Computed values

Within GGA-PBEsol, tetragonal Pd5ZnSe (P4/mmm, No. 123) is found to have a minimum optical phonon frequency ω_min at the Γ point (imaginary modes negative) of 87.00 cm⁻¹.
Within GGA-PBEsol, CuNi (P-6m2) is found to have an average vF of 3.268 10⁵ m/s.